We ran harmonic transition-state theory on RPBE//rev-vdW-DF2 on the reaction acac* → CH3C(CH)O* + CH3CO* on Mo(110) (acac: acetylacetonate) and found that its log10 kf(200 °C) in s⁻¹ is 8.9, its log10 kf(300 °C) in s⁻¹ is 9.7, its log10 kf(400 °C) in s⁻¹ is 10.2 and its log10 kb (s⁻¹ per site, unit coverages) at 300 °C is 4.0.
We ran harmonic transition-state theory on rev-vdW-DF2 on the decomposition of surface-bound CH₂CO to surface-bound CHCO and hydrogen adatom on Pt(111) (remark: this method missed its lab check on barriers) and found that its log10 kf(200 °C) in s⁻¹ is 6.5, its log10 kf(300 °C) in s⁻¹ is 7.6, its log10 kf(400 °C) in s⁻¹ is 8.4, its log10 kb (s⁻¹ per site, unit coverages) at 300 °C is 6.0 and its reactive sticking coefficient at 300 °C (log10) is 0.0.
We ran harmonic transition-state theory on optB88-vdW//rev-vdW-DF2 on the surface reaction CHOH* → HCO* + H* on the Ni-terminated δ-Ni₂Si(100) surface (axes b < a < c) (remark: the same calculation in rev-vdW-DF2 missed its lab check on barriers) and found that its log10 kf(200 °C) in s⁻¹ is 9.4, its log10 kf(300 °C) in s⁻¹ is 10.1, its log10 kf(400 °C) in s⁻¹ is 10.5 and its log10 kb (s⁻¹ per site, unit coverages) at 300 °C is 5.3.
We ran harmonic transition-state theory on rev-vdW-DF2 on the reaction Al(MeCp)(CH3)2* → Al(MeCp)(CH3)* + CH3* on Al/Sc-terminated Al3Sc(111) (remark: this method missed its lab check on barriers) and found that its log10 kf(200 °C) in s⁻¹ is 7.3, its log10 kf(300 °C) in s⁻¹ is 8.2, its log10 kf(400 °C) in s⁻¹ is 8.8, its log10 kb (s⁻¹ per site, unit coverages) at 300 °C is 8.3 and its reactive sticking coefficient at 300 °C (log10) is 0.0.
We ran harmonic transition-state theory on RPBE//rev-vdW-DF2 on cyclo[CH(SiH₃)CHCHCHCH]* → cyclo[CH(SiH₂)CHCHCHCH]* + H* on Co/Si-terminated CoSi(100) (remark: the barrier may be too low, as DFT didn't follow the whole path; it probably has a faster way to split) and found that its log10 kf(200 °C) in s⁻¹ is 12.0, its log10 kf(300 °C) in s⁻¹ is 12.2, its log10 kf(400 °C) in s⁻¹ is 12.4, its log10 kb (s⁻¹ per site, unit coverages) at 300 °C is 9.6 and its reactive sticking coefficient at 300 °C (log10) is -0.4.
When cyclo[CCCH₂CHCHCCHCH]* → cyclo[CCCH₂CHCCCHCH]* + H* on Al/Ir-terminated IrAl(110) is calculated with harmonic transition-state theory on r2SCAN+rVV10//rev-vdW-DF2 (remark: the same calculation in rev-vdW-DF2 missed its lab check on barriers), the log10 kf(200 °C) in s⁻¹ is 2.9, the log10 kf(300 °C) in s⁻¹ is 4.7, the log10 kf(400 °C) in s⁻¹ is 6.1 and the log10 kb (s⁻¹ per site, unit coverages) at 300 °C is -0.6.
When the reaction MoCp(NH)* + H* → Mo(NH)* + CpH* on Mo/N-terminated β-Mo2N(001) is calculated with harmonic transition-state theory on RPBE//rev-vdW-DF2 (remark: the saddle is only one stage's, and another may be higher; the barrier may be too low, as DFT didn't follow the whole path; DFT didn't follow the whole path; the saddle is mainly another motion than the bond's breaking), the log10 of the forward rate constant in site⁻¹ s⁻¹ at 200 °C and unit coverages is -16.3, the log10 of the forward rate constant in site⁻¹ s⁻¹ at 300 °C and unit coverages is -11.2 and the log10 of the forward rate constant in site⁻¹ s⁻¹ at 400 °C and unit coverages is -7.6.
When the reaction Rh(acac)(CO)2* → Rh(CO)2* + acac* on Rh(111) precovered with 5.1 H per nm² (1.57 nm² cell, acac: acetylacetonate) is calculated with harmonic transition-state theory on RPBE//rev-vdW-DF2 (remark: DFT didn't follow the whole path; may be too fast, as any rise to the separated fragments isn't counted), the log10 kf(200 °C) in s⁻¹ is 2.0, the log10 kf(300 °C) in s⁻¹ is 4.0, the log10 kf(400 °C) in s⁻¹ is 5.4 and the log10 of the reactive sticking coefficient at 300 °C, neglecting site blocking by the layer is -9.3.
When the reaction SiBr2I* → SiBrI* + Br* on Si-terminated NbSi2(10-12) is calculated with harmonic transition-state theory on optB88-vdW//rev-vdW-DF2 (remark: the same calculation in rev-vdW-DF2 missed its lab check on barriers), the log10 kf(200 °C) in s⁻¹ is 9.4, the log10 kf(300 °C) in s⁻¹ is 9.9, the log10 kf(400 °C) in s⁻¹ is 10.3 and the log10 kb (s⁻¹ per site, unit coverages) at 300 °C is 6.9.
When H loss from cyclo[C(O)CH₂CHCHCHCHCHCH]* to the surface, giving cyclo[C(O)CHCHCHCHCHCHCH]* + H*, on Cu(111) is calculated with harmonic transition-state theory on r2SCAN+rVV10//rev-vdW-DF2 (remark: the same calculation in rev-vdW-DF2 missed its lab check on barriers), the log10 kf(200 °C) in s⁻¹ is 2.7, the log10 kf(300 °C) in s⁻¹ is 4.6, the log10 kf(400 °C) in s⁻¹ is 6.0, the log10 kb (s⁻¹ per site, unit coverages) at 300 °C is 3.7 and the reactive sticking coefficient at 300 °C (log10) is 0.0.
We ran harmonic transition-state theory on rev-vdW-DF2 on BH₃* + F* → BH₂* + HF* on Ru(0001) (remark: this method missed its lab check on barriers) and found that its log10 of the forward rate constant in site⁻¹ s⁻¹ at 200 °C and unit coverages is 2.5, its log10 of the forward rate constant in site⁻¹ s⁻¹ at 300 °C and unit coverages is 4.4, its log10 of the forward rate constant in site⁻¹ s⁻¹ at 400 °C and unit coverages is 5.7 and its log10 kb (s⁻¹ per site, unit coverages) at 300 °C is 10.6.
We ran harmonic transition-state theory on r2SCAN+rVV10//rev-vdW-DF2 on hydrogen transfer from adsorbed CH₃CH₂C to the Si-terminated TiSi(210) surface (b < c < a setting) to form adsorbed CH₃CHC (remark: the same calculation in rev-vdW-DF2 missed its lab check on barriers) and found that its log10 kf(200 °C) in s⁻¹ is 7.8, its log10 kf(300 °C) in s⁻¹ is 8.8, its log10 kf(400 °C) in s⁻¹ is 9.4 and its log10 kb (s⁻¹ per site, unit coverages) at 300 °C is 10.2.
We ran harmonic transition-state theory on rev-vdW-DF2 on the reaction HCl* → Cl* + H* on Si-terminated CoSi2(111) precovered with 16.1 Si per nm² (surface cell area 1.12 nm²) (remark: this method missed its lab check on clean surfaces' barriers) and found that its log10 kf(200 °C) in s⁻¹ is 10.0, its log10 kf(300 °C) in s⁻¹ is 10.3, its log10 kf(400 °C) in s⁻¹ is 10.6, its log10 kb (s⁻¹ per site, unit coverages) at 300 °C is -1.1 and its reactive sticking coefficient at 300 °C (log10) is -2.2.
We ran harmonic transition-state theory on optB88-vdW//rev-vdW-DF2 on the reaction NiCp(NO)* → Ni(NO)* + (Cp)* on Ni/Si-terminated NiSi(111) (remark: the same calculation in rev-vdW-DF2 missed its lab check on barriers; DFT didn't follow the whole path) and found that its log10 kf(200 °C) in s⁻¹ is 0.5, its log10 kf(300 °C) in s⁻¹ is 2.6, its log10 kf(400 °C) in s⁻¹ is 4.1, its log10 kb (s⁻¹ per site, unit coverages) at 300 °C is -0.7 and its reactive sticking coefficient at 300 °C (log10) is 0.0.
When the decomposition of surface-bound BHF to surface-bound BH and fluorine adatom on W(110) is calculated with harmonic transition-state theory on optB88-vdW//rev-vdW-DF2 (remark: the same calculation in rev-vdW-DF2 missed its lab check on barriers), the log10 kf(200 °C) in s⁻¹ is 1.1, the log10 kf(300 °C) in s⁻¹ is 3.0, the log10 kf(400 °C) in s⁻¹ is 4.4 and the log10 kb (s⁻¹ per site, unit coverages) at 300 °C is 3.6.
When the reaction HN(CH3)2* → N(CH3)2* + H* on Si-terminated Mo3Si(110) is calculated with harmonic transition-state theory on rev-vdW-DF2 (remark: this method missed its lab check on barriers), the log10 kf(200 °C) in s⁻¹ is 3.7, the log10 kf(300 °C) in s⁻¹ is 5.4, the log10 kf(400 °C) in s⁻¹ is 6.6, the log10 kb (s⁻¹ per site, unit coverages) at 300 °C is 6.3 and the reactive sticking coefficient at 300 °C (log10) is -2.0.
We ran harmonic transition-state theory on RPBE//rev-vdW-DF2 on the decomposition of surface-bound CCHO to surface-bound CCO and hydrogen adatom on Ir(211) and found that its log10 kf(200 °C) in s⁻¹ is 9.1, its log10 kf(300 °C) in s⁻¹ is 9.9, its log10 kf(400 °C) in s⁻¹ is 10.6 and its log10 kb (s⁻¹ per site, unit coverages) at 300 °C is 5.1.
We ran harmonic transition-state theory on RPBE//rev-vdW-DF2 on the reaction AlCpCl2* → AlCpCl* + Cl* on Al-terminated Al3Ti(110) and found that its log10 kf(200 °C) in s⁻¹ is 11.6, its log10 kf(300 °C) in s⁻¹ is 11.8, its log10 kf(400 °C) in s⁻¹ is 12.0, its log10 kb (s⁻¹ per site, unit coverages) at 300 °C is 11.7 and its reactive sticking coefficient at 300 °C (log10) is 0.0.
We ran harmonic transition-state theory on RPBE//rev-vdW-DF2 on dissociation of adsorbed SiHBr₂ into SiHBr* and Br* on Si-terminated TaSi₂(101̄2) (remark: no saddle was found on the path) and found that its log10 kf(200 °C) in s⁻¹ is 11.4, its log10 kf(300 °C) in s⁻¹ is 11.8 and its log10 kf(400 °C) in s⁻¹ is 12.1.
We ran harmonic transition-state theory on optB88-vdW//rev-vdW-DF2 on the reaction SiBrN(CH3)2* → SiN(CH3)2* + Br* on Si-terminated tetragonal MoSi2(112) (remark: the same calculation in rev-vdW-DF2 missed its lab check on barriers) and found that its log10 kf(200 °C) in s⁻¹ is 9.4, its log10 kf(300 °C) in s⁻¹ is 9.9, its log10 kf(400 °C) in s⁻¹ is 10.3 and its log10 kb (s⁻¹ per site, unit coverages) at 300 °C is 8.4.
When the elementary step Al(CH₃CH(CH₂)CH₃)(acac)_ad → Al(acac)_ad + CH₃CH(CH₂)CH₃_ad on the Al/Rh-terminated (110) face of RhAl (acac: acetylacetonate) is calculated with harmonic transition-state theory on rev-vdW-DF2 (remark: this method missed its lab check on barriers), the log10 kf(200 °C) in s⁻¹ is 4.3, the log10 kf(300 °C) in s⁻¹ is 6.2, the log10 kf(400 °C) in s⁻¹ is 7.5 and the log10 kb (s⁻¹ per site, unit coverages) at 300 °C is 6.2.
When the decomposition of surface-bound CHNH to surface-bound HCN and hydrogen adatom on Ni(111) is calculated with harmonic transition-state theory on r2SCAN+rVV10//rev-vdW-DF2 (remark: the same calculation in rev-vdW-DF2 missed its lab check on barriers), the log10 kf(200 °C) in s⁻¹ is 2.4, the log10 kf(300 °C) in s⁻¹ is 4.4, the log10 kf(400 °C) in s⁻¹ is 5.8 and the log10 kb (s⁻¹ per site, unit coverages) at 300 °C is 0.6.
When the decomposition of surface-bound CO to surface-bound carbon and oxygen atoms on aluminum/nickel-terminated NiAl(110) is calculated with harmonic transition-state theory on RPBE//rev-vdW-DF2, the log10 kf(200 °C) in s⁻¹ is -9.4, the log10 kf(300 °C) in s⁻¹ is -5.7, the log10 kf(400 °C) in s⁻¹ is -3.1, the log10 kb (s⁻¹ per site, unit coverages) at 300 °C is -2.3 and the reactive sticking coefficient at 300 °C (log10) is -13.8.
We ran harmonic transition-state theory on rev-vdW-DF2 on cyclo[CH(SiCl)CHCHCHCH](ads) → cyclo[CH(Si)CHCHCHCH](ads) + Cl(ads) on the Si-terminated (111) surface of C54-TiSi₂ (remark: this method missed its lab check on barriers) and found that its log10 kf(200 °C) in s⁻¹ is 4.5, its log10 kf(300 °C) in s⁻¹ is 5.6, its log10 kf(400 °C) in s⁻¹ is 6.3 and its log10 kb (s⁻¹ per site, unit coverages) at 300 °C is 8.4.